First-principles data

compound; case; theory; remark; result
polar orthorhombic (Pca21) Hf0.5Zr0.5O2 with Ca on 3.12% of the cation sites and compensating vacancies on 1.56% of the O sites; (111) film at +2% biaxial strain, one quasi-random Zr16Hf15CaO63 cell; r2SCAN+rVV10; -; "effective coordination number (ECN) of Ca 6.0; average bond distance of Ca to its bonded neighbors 2.318 Å; effective coordination number (ECN) of Hf 6.6; average bond distance of Hf to its bonded neighbors 2.138 Å; effective coordination number (ECN) of Zr 6.5; average bond distance of Zr to its bonded neighbors 2.151 Å"
polar o-ZrO2 with 3.12% of the cations replaced by Ca and 1.56% of the O sites left vacant as compensation; (111) thin film under -1% biaxial strain, one quasirandom Zr31CaO63 supercell; r2SCAN+rVV10; -; "effective coordination number (ECN) of Ca 6.0; average bond distance of Ca to its bonded neighbors 2.293 Å; effective coordination number (ECN) of Zr 6.7; average bond distance of Zr to its bonded neighbors 2.137 Å; effective coordination number (ECN) of O 3.4; average bond distance of O to its bonded neighbors 2.138 Å"
polar o-HfO2 with 6.25% of the cations replaced by Ca and 3.12% of the O sites left vacant as compensation; (001) thin film under 0% biaxial strain, one quasirandom Hf30Ca2O62 supercell; r2SCAN+rVV10; -; "effective coordination number (ECN) of Ca 5.9; average bond distance of Ca to its bonded neighbors 2.303 Å; effective coordination number (ECN) of Hf 6.6; average bond distance of Hf to its bonded neighbors 2.124 Å; effective coordination number (ECN) of O 3.4; average bond distance of O to its bonded neighbors 2.128 Å"
charge-compensated Ca-doped tetragonal ZrO2 (P42/nmc) with Ca on 9.38% of cation sites and vacancies on 4.69% of O sites; fully relaxed, single Zr29Ca3O61 SQS; r2SCAN+rVV10; -; "effective coordination number (ECN) of Ca 6.7; average bond distance of Ca to its bonded neighbors 2.340 Å; effective coordination number (ECN) of Zr 6.7; average bond distance of Zr to its bonded neighbors 2.153 Å; effective coordination number (ECN) of O 3.5; average bond distance of O to its bonded neighbors 2.163 Å"
monoclinic P21/c HfO2 with 9.38% cation-site Ca doping and 4.69% of O sites vacant for charge compensation; fully relaxed, single Hf29Ca3O61 SQS; r2SCAN+rVV10; -; "effective coordination number (ECN) of Ca 6.3; average bond distance of Ca to its bonded neighbors 2.338 Å; effective coordination number (ECN) of Hf 6.4; average bond distance of Hf to its bonded neighbors 2.112 Å; effective coordination number (ECN) of O 3.3; average bond distance of O to its bonded neighbors 2.121 Å"
tetragonal (P42/nmc) HfO2 with Ca on 3.12% of the cation sites and compensating vacancies on 1.56% of the O sites; clamped to the polar phase's (001) plane at -1% biaxial strain, in its own lowest orientation, one quasi-random Hf31CaO63 cell; r2SCAN+rVV10; -; "effective coordination number (ECN) of Ca 6.7; average bond distance of Ca to its bonded neighbors 2.314 Å; effective coordination number (ECN) of Hf 6.6; average bond distance of Hf to its bonded neighbors 2.129 Å; effective coordination number (ECN) of O 3.3; average bond distance of O to its bonded neighbors 2.133 Å"
rutile-structured TiO2 with 1 calcium substituted for titanium and 2 interstitially incorporated hydrogen per 8 formula units; most stable configuration found, cell and ions fully relaxed, Cm symmetry; r2SCAN+rVV10; not checked against measurements; "ECN of Ca 6; largest calcium shift from the ideal position 0.11 Å; largest oxygen shift from the ideal position 0.37 Å; average length of the bonds to hydrogen 0.979 Å; shortest nearest-neighbour bond length at H sites 0.979 Å; ECN of H 1"